Simulation summary

compound; system; functional; remark; result
H-covered Si(001)-2×1, with its top two layers of Ge; reaction H* + H* → H2(g) (recombinative desorption) at the two atoms of one dimer (Ge-H and Ge-H), 2.36 nm² supercell; transition-state theory on r2SCAN+rVV10; "this method missed its lab check on barriers; a higher saddle may lie on the way; a lower path may exist; other bonds change too; the surface rearranged as it relaxed"; "log10 of the rate constant of crossing the barrier in s⁻¹ (400 °C) -2.6; log10 of the rate constant of crossing the barrier in s⁻¹ (600 °C) 1.1; log10 of the rate constant of crossing the barrier in s⁻¹ (800 °C) 3.5; log10 of the rate constant of crossing the barrier in s⁻¹ (1000 °C) 5.1"
OH/NH-terminated β-Si₃N₄(0001) (6.0 and 6.0 nm⁻², respectively); etch step (*N)2(*NH)SiF + HF(g) + H2O(g) → (*N)(*NH)SiF2 + *NH + H2O(g) (HF breaking the Si-N back bond (to *N), with H2O as the proton's relay), 1.50 nm² supercell; transition-state theory on ωB97M-V//r2SCAN+rVV10 with a CCSD(T) cluster correction; "r2SCAN+rVV10 missed its lab check on barriers; the surface is metastable, as it has a lower form"; "log10 of the rate constant of crossing the barrier in s⁻¹ (from the adsorbed state, 25 °C) -12.1; log10 of the rate constant of crossing the barrier in s⁻¹ (from the adsorbed state, 250 °C) -2.1; log10 of the rate constant of crossing the barrier in s⁻¹ (from the adsorbed state, 600 °C) 3.1"
α-cristobalite SiO2(101) with 4.9 single silanols per nm²; reaction O-H* + MoOCl4 → O-MoCl4(OH)* (addition across a double bond), 1.63 nm² cell; transition-state theory on ωB97M-V//r2SCAN+rVV10; "not checked against measurements; a higher saddle may lie on the way"; "log10 of the rate constant of crossing the barrier in s⁻¹ (from the adsorbed state, 300 °C) 2.3; log10 of the rate constant of crossing the barrier in s⁻¹ (from the adsorbed state, 400 °C) 3.8"
(001)-(2×1) surface of Si₀.₇₅Ge₀.₂₅ strained to silicon (−1.0%), hydrogen-terminated away from the reaction site; reaction SiH2Cl2(g) → SiH2Cl* + Cl* (dissociative adsorption) at the two atoms of one dimer (bare Si and bare Si), 2.36 nm² supercell; transition-state theory on r2SCAN+rVV10; "this method missed its lab check on barriers; one random arrangement of the alloy"; "log10 of the rate constant of crossing the barrier in s⁻¹ (from the adsorbed state, 800 °C) 11.5; log10 of the rate constant of crossing the barrier in s⁻¹ (from the adsorbed state, 1000 °C) 11.5"
Si(111), with one H on each top Si atom; reaction Si-H* + MoO2Cl2 → Si-MoO2Cl* + HCl (ligand exchange on a hydrogen-ended surface), 1.15 nm² cell; transition-state theory on rev-vdW-DF2//r2SCAN+rVV10; not checked against measurements; "log10 of the rate constant of crossing the barrier in s⁻¹ (from the adsorbed state, 300 °C) 0.4; log10 of the rate constant of crossing the barrier in s⁻¹ (from the adsorbed state, 400 °C) 2.2"
(0001) surface of GaN, hydrogen-terminated away from the reaction site; "reaction NH2* + H* → NH* + H2(g) (elimination from an adsorbed fragment; the group's H leaves with the other site's H) at two neighbouring top atoms (Ga-NH2 and Ga-H), 0.75 ML H coverage, 1.05 nm² surface cell"; transition-state theory on r2SCAN+rVV10; "not checked against measurements; the surface rearranged as it relaxed"; "log10 of the rate constant of crossing the barrier in s⁻¹ (700 °C) 4.0; log10 of the rate constant of crossing the barrier in s⁻¹ (900 °C) 5.7; log10 of the rate constant of crossing the barrier in s⁻¹ (1100 °C) 6.9"
Ru(0001) with 4.0 Br/nm² on the terrace; etch step *RuBr + *Br → RuBr2(g) (the Ru is an adatom, and takes Br from the terrace), 1.01 nm² supercell; transition-state theory on rev-vdW-DF2//r2SCAN+rVV10; "not checked against measurements; a higher saddle may lie on the way; the products lie above the transition state"; "log10 of the rate constant of crossing the barrier in s⁻¹ (25 °C) 4.9; log10 of the rate constant of crossing the barrier in s⁻¹ (250 °C) 8.1; log10 of the rate constant of crossing the barrier in s⁻¹ (600 °C) 9.8"
OH-terminated α-Al₂O₃(0001) with a bridging-OH coverage of 15.3 per nm²; "reaction O-H* + O-TiCl3* → (O)2TiCl2* + HCl (later ligand exchange; following O-H* + TiCl4 → O-TiCl3* + HCl; the grafted Ti is bonded to one O and two OH of the surface), 1.37 nm² supercell"; transition-state theory on rev-vdW-DF2//r2SCAN+rVV10; "r2SCAN+rVV10 missed its lab check on barriers; the products lie above the transition state"; "log10 of the rate constant of crossing the barrier in s⁻¹ (100 °C) 1.2; log10 of the rate constant of crossing the barrier in s⁻¹ (200 °C) 3.6; log10 of the rate constant of crossing the barrier in s⁻¹ (300 °C) 5.3; log10 of the rate constant of crossing the barrier in s⁻¹ (400 °C) 6.4"
Nb(110) with 3.3 Cl/nm² on the terrace; etch step *NbO + *Cl → NbOCl(g) (the Nb is an adatom, and takes Cl from the terrace), 1.23 nm² supercell; transition-state theory on RPBE//r2SCAN+rVV10; "not checked against measurements; its electronic state is in doubt; the products lie above the transition state"; "log10 of the rate constant of crossing the barrier in s⁻¹ (25 °C) 6.2; log10 of the rate constant of crossing the barrier in s⁻¹ (250 °C) 9.0; log10 of the rate constant of crossing the barrier in s⁻¹ (600 °C) 10.6"
clean Si(001)-2x1, one subsurface Ga just under the site; reaction SiH3CH3(g) → SiH2CH3* + H* (dissociative adsorption) at the two atoms of one dimer (bare Si and bare Si), 2.36 nm² supercell; transition-state theory on HSE06-D3(BJ)//r2SCAN+rVV10; r2SCAN+rVV10 missed its lab check on barriers; "log10 of the rate constant of crossing the barrier in s⁻¹ (from the adsorbed state, 800 °C) 10.4; log10 of the rate constant of crossing the barrier in s⁻¹ (from the adsorbed state, 1000 °C) 10.7"
clean (001) surface of silicon with 2×1 periodicity; "reaction AsH3(g) → AsH2* + H* (dissociative adsorption; AsH2 goes to the Si atom and H to the Sn atom) at the two atoms of one dimer (bare Si and bare Sn), 2.36 nm² supercell"; transition-state theory on rev-vdW-DF2//r2SCAN+rVV10; "r2SCAN+rVV10 missed its lab check on barriers; a lower path may exist"; "log10 of the rate constant of crossing the barrier in s⁻¹ (from the adsorbed state, 800 °C) 8.7; log10 of the rate constant of crossing the barrier in s⁻¹ (from the adsorbed state, 1000 °C) 9.4"
amorphous InGaZnO₄ with 6.9 OH/nm²; "reaction O-H* + O-AlMe2* → (O)2AlMe* + CH4 (later ligand exchange; following O-H* + AlMe3 → O-AlMe2* + CH4; the grafted Al is bonded to one O and one OH of the surface), 1.16 nm² supercell"; transition-state theory on HSE06-D3(BJ)//r2SCAN+rVV10; "r2SCAN+rVV10 missed its lab check on barriers; one patch of a glass that a learned potential made"; "log10 of the rate constant of crossing the barrier in s⁻¹ (100 °C) -1.6; log10 of the rate constant of crossing the barrier in s⁻¹ (200 °C) 1.1; log10 of the rate constant of crossing the barrier in s⁻¹ (300 °C) 2.9; log10 of the rate constant of crossing the barrier in s⁻¹ (400 °C) 4.1"
hydroxylated wurtzite ZnO(0001), with 5.6 bridging OH per nm²; "reaction O-InMe2* + H2O → O-InMe(OH)* + CH4 (co-reactant's ligand exchange; following O-H* + InMe3 → O-InMe2* + CH4; the grafted In is bonded to one O and one OH of the surface), 1.08 nm² cell"; transition-state theory on RPBE//r2SCAN+rVV10; "r2SCAN+rVV10 missed its lab check on barriers; the polar slab has an unscreened field"; log10 of the rate constant of crossing the barrier in s⁻¹ (from the adsorbed state, 400 °C) 5.2
otherwise H-covered Ge(001)-2×1; "reaction SiH3* → SiH* + H2(g) (elimination from an adsorbed fragment; the group's H leaves with one of its own H atoms) at the two atoms of one dimer (Ge-SiH3 and Ge-H), 2.56 nm² cell"; transition-state theory on RPBE//r2SCAN+rVV10; not checked against measurements; "log10 of the rate constant of crossing the barrier in s⁻¹ (300 °C) -4.5; log10 of the rate constant of crossing the barrier in s⁻¹ (400 °C) -1.8; log10 of the rate constant of crossing the barrier in s⁻¹ (500 °C) 0.2"
F-terminated β-Ga₂O₃(010) (11.6 F/nm²); ligand transfer F* + AlH(CH3)2 → H* + AlF(CH3)2, which hands H to a top Ga atom (originally bonded to 3 F and 2 O), 1.37 nm² supercell; transition-state theory on RPBE//r2SCAN+rVV10; "r2SCAN+rVV10 missed its lab check on barriers; a lower path may exist; the products lie above the transition state; the surface is metastable, as it has a lower form"; "log10 of the rate constant of crossing the barrier in s⁻¹ (from the adsorbed state, 150 °C) 8.3; log10 of the rate constant of crossing the barrier in s⁻¹ (from the adsorbed state, 250 °C) 9.2; log10 of the rate constant of crossing the barrier in s⁻¹ (from the adsorbed state, 350 °C) 9.8"
InN(101̄0) clean surface; reaction Si (adatom) + In (top layer) → Si (top layer) + In (adatom) (an adatom's exchange into the top layer), 1.61 nm² supercell; transition-state theory on HSE06-D3(BJ)//r2SCAN+rVV10; "not checked against measurements; a carrier lies partly on the slab's underside; its electronic state is in doubt"; "log10 of the rate constant of crossing the barrier in s⁻¹ (from an intermediate, 400 °C) 5.0; log10 of the rate constant of crossing the barrier in s⁻¹ (from an intermediate, 550 °C) 6.3; log10 of the rate constant of crossing the barrier in s⁻¹ (from an intermediate, 700 °C) 7.2"
m-HfO₂(001) surface hydroxylated with 7.6 bridge-bonded OH per nm²; "reaction O-H* + (O)2Hf(NEtMe)2* → (O)3Hf(NEtMe)* + HNEtMe (later ligand exchange; following O-H* + Hf(NEtMe)4 → O-Hf(NEtMe)3* + HNEtMe and then O-H* + O-Hf(NEtMe)3* → (O)2Hf(NEtMe)2* + HNEtMe; the grafted Hf is bonded to three O of the surface), 1.06 nm² supercell"; transition-state theory on HSE06-D3(BJ)//r2SCAN+rVV10; "r2SCAN+rVV10 missed its lab check on barriers; may be largely strain"; "log10 of the rate constant of crossing the barrier in s⁻¹ (100 °C) 3.2; log10 of the rate constant of crossing the barrier in s⁻¹ (200 °C) 5.3; log10 of the rate constant of crossing the barrier in s⁻¹ (300 °C) 6.7; log10 of the rate constant of crossing the barrier in s⁻¹ (400 °C) 7.7"
clean (001) surface of silicon with 2×1 periodicity; reaction N (adatom) + Si (top layer) → N (top layer) + Si (adatom) (an adatom's exchange into the top layer), 2.36 nm² supercell; transition-state theory on r2SCAN+rVV10; "not checked against measurements; a bare dimer is flat rather than buckled in some state; its electronic state is in doubt"; "log10 of the rate constant of crossing the barrier in s⁻¹ (400 °C) 4.8; log10 of the rate constant of crossing the barrier in s⁻¹ (600 °C) 6.7; log10 of the rate constant of crossing the barrier in s⁻¹ (800 °C) 7.9; log10 of the rate constant of crossing the barrier in s⁻¹ (1000 °C) 8.7"
W(110) with 3.5 I/nm² on the terrace; etch step *WI3 + *I → WI4(g) (the W is an adatom, and takes I from the terrace), 1.13 nm² supercell; transition-state theory on rev-vdW-DF2//r2SCAN+rVV10; "not checked against measurements; other bonds change too; the products lie above the transition state"; "log10 of the rate constant of crossing the barrier in s⁻¹ (25 °C) 7.4; log10 of the rate constant of crossing the barrier in s⁻¹ (250 °C) 9.6; log10 of the rate constant of crossing the barrier in s⁻¹ (600 °C) 10.7"
H-terminated Ge₀.₈₇₅Sn₀.₁₂₅(001)-(2×1) at the in-plane lattice parameter of Ge (−1.9% strain); reaction H* + H* → H2(g) (recombinative desorption) at neighbouring atoms of two dimers in one row (Ge-H and Ge-H), 2.56 nm² supercell; transition-state theory on RPBE//r2SCAN+rVV10; "r2SCAN+rVV10 missed its lab check on barriers; one random arrangement of the alloy"; "log10 of the rate constant of crossing the barrier in s⁻¹ (300 °C) 3.6; log10 of the rate constant of crossing the barrier in s⁻¹ (400 °C) 5.0; log10 of the rate constant of crossing the barrier in s⁻¹ (500 °C) 6.1"
InN(112̄0) clean surface; reaction Be (adatom) + In (top layer) → Be (top layer) + In (adatom) (an adatom's exchange into the top layer), 1.40 nm² supercell; transition-state theory on r2SCAN+rVV10; not checked against measurements; "log10 of the rate constant of crossing the barrier in s⁻¹ (400 °C) 8.2; log10 of the rate constant of crossing the barrier in s⁻¹ (550 °C) 9.0; log10 of the rate constant of crossing the barrier in s⁻¹ (700 °C) 9.6"
hydroxylated monoclinic ZrO2(-111), with 4.5 bridging OH per nm²; reaction O-H* + TiCl4 → O-TiCl3* + HCl (first ligand exchange), 1.33 nm² cell; transition-state theory on RPBE//r2SCAN+rVV10; r2SCAN+rVV10 missed its lab check on barriers; "log10 of the rate constant of crossing the barrier in s⁻¹ (from the adsorbed state, 100 °C) 7.2; log10 of the rate constant of crossing the barrier in s⁻¹ (from the adsorbed state, 200 °C) 8.3; log10 of the rate constant of crossing the barrier in s⁻¹ (from the adsorbed state, 300 °C) 9.0; log10 of the rate constant of crossing the barrier in s⁻¹ (from the adsorbed state, 400 °C) 9.5"
clean (001) surface of germanium with 2×1 periodicity; "reaction AsH3(g) → AsH2* + H* (dissociative adsorption; AsH2 goes to the Ge atom and H to the Sn atom) at neighbouring atoms of two dimers in one row (bare Ge and bare Sn), 2.56 nm² supercell"; transition-state theory on HSE06-D3(BJ)//r2SCAN+rVV10; "r2SCAN+rVV10 missed its lab check on barriers; the adsorbed state is at another site"; "log10 of the rate constant of crossing the barrier in s⁻¹ (from the adsorbed state, 300 °C) 6.3; log10 of the rate constant of crossing the barrier in s⁻¹ (from the adsorbed state, 400 °C) 7.2; log10 of the rate constant of crossing the barrier in s⁻¹ (from the adsorbed state, 500 °C) 7.9"
clean Si(001)-(2×1) with a top layer of Ge; "reaction C (second layer) + Ge (top layer) → C (top layer) + Ge (second layer) (direct exchange between the top two layers; the two bonded atoms swap places directly, with no adatom or vacancy to help), 2.36 nm² supercell"; transition-state theory on RPBE//r2SCAN+rVV10; not checked against measurements; "log10 of the rate constant of crossing the barrier in s⁻¹ (400 °C) -2.8; log10 of the rate constant of crossing the barrier in s⁻¹ (600 °C) 1.0; log10 of the rate constant of crossing the barrier in s⁻¹ (800 °C) 3.4; log10 of the rate constant of crossing the barrier in s⁻¹ (1000 °C) 5.0"
otherwise adsorbate-free Si(001) 2×1 surface with one C atom in the subsurface directly under the adsorption site; "reaction SiH2Cl* → SiHCl* + H* (decomposition of an adsorbed fragment; the group's H moves to a surface Si atom that is three or more bonds from its site, and its Si atom bonds to a surface Si atom that is two bonds from its site) at the two atoms of one dimer (Si-SiH2Cl and Si-Cl), 2.36 nm² supercell"; transition-state theory on r2SCAN+rVV10; this method missed its lab check on barriers; "log10 of the rate constant of crossing the barrier in s⁻¹ (400 °C) 5.7; log10 of the rate constant of crossing the barrier in s⁻¹ (600 °C) 7.3; log10 of the rate constant of crossing the barrier in s⁻¹ (800 °C) 8.3; log10 of the rate constant of crossing the barrier in s⁻¹ (1000 °C) 9.0"
clean Si₀.₅Ge₀.₅(001)-(2×1) surface of a layer commensurate with the silicon lattice (−2.0% in-plane strain); reaction B (adatom) + Si (top layer) → B (top layer) + Si (adatom) (an adatom's exchange into the top layer), 2.36 nm² supercell; transition-state theory on RPBE//r2SCAN+rVV10; "not checked against measurements; one random arrangement of the alloy"; "log10 of the rate constant of crossing the barrier in s⁻¹ (400 °C) 8.3; log10 of the rate constant of crossing the barrier in s⁻¹ (600 °C) 9.5; log10 of the rate constant of crossing the barrier in s⁻¹ (800 °C) 10.2; log10 of the rate constant of crossing the barrier in s⁻¹ (1000 °C) 10.7"
Al(111) with 0.9 Cl/nm² on the terrace; etch step *AlCl + *Cl → AlCl2(g) (the Al is an adatom, and takes Cl from the terrace), 1.10 nm² supercell; transition-state theory on r2SCAN+rVV10; "not checked against measurements; the products lie above the transition state; the saddle may be that of another motion"; "log10 of the rate constant of crossing the barrier in s⁻¹ (25 °C) 11.7; log10 of the rate constant of crossing the barrier in s⁻¹ (250 °C) 12.0; log10 of the rate constant of crossing the barrier in s⁻¹ (600 °C) 12.2"